First-principles data

Compound, Symmetry, Case, Method, Remark, Result
SnPb2S3, "I4/mmm, No. 139", -, LDA, -, volume 24.0 Å^3/atom
cubic potassium germanium iodide, -, -, PBEsol, -, bulk elastic modulus 21 GPa
ordered LiTa0.5Nb0.5O3, "C2/c, No. 15", -, HSEsol, -, calculated energy gap 5.26 eV
BSbO4, "P3121, No. 152", -, HSE06@PBE, -, calculated energy gap 4.34 eV
ordered Mg0.75Zn0.25S0.75Se0.25, "Pmm2, No. 25", -1% equibiaxial strain in (001), PBEsol, -, low-frequency dielectric constant 7.4
MnZn, "Pm-3m, No. 221", -, PBEsol, without LO-TO splitting, highest Γ-point phonon frequency 252 cm⁻¹
YScAl2O6, R3, -, mBJ, -, calculated minimum direct band gap 5.963 eV
RbKFe2F6, P4/mmm, -, r²SCAN, -, "calculated gap between occupied and unoccupied bands at the sampled k-points (may overestimate the band gap, reported as 0 below 0.1 eV) 1.07 eV"
Nb3WPd4Si4, "Pm, No. 6", -, PBE, doubtful: it includes the strain energy of another functional's geometry, E_f -0.56 eV/atom
CuLi2Sb, Fm-3m, on the lattice of NaLi2Sb, SCAN, -, magnetic moment per atom 0.00 μB/atom
Bi2InSbTe6, -, 2D sheet, PW91, doubtful, E_vac − E_CBM 4.64 eV
HfNbAlC, "P-3m1, No. 164", -, LDA, -, electronic density of states near the Fermi level (within about 0.2 eV) 0.310 states/eV per atom